DFT results

Ti3TaNi2 [Fmm2] by r2SCAN -> density 8.267 g/cm^3, mean nearest-neighbour distance 2.530 Å, cell parameter a 4.878 Å, unit cell dimension b 8.803 Å, lattice parameter c 8.270 Å, Ti-site bond length averaged over the 15 nearest neighbours 2.938 Å
Mg₂Zn₄Se₃S₂Te [P1] by PBEsol -> polycrystalline P-wave velocity 4.498 km s⁻¹, transverse sound velocity vt of the polycrystalline aggregate 2.254 km s⁻¹, elastic-constant Debye temperature TD 263.5 K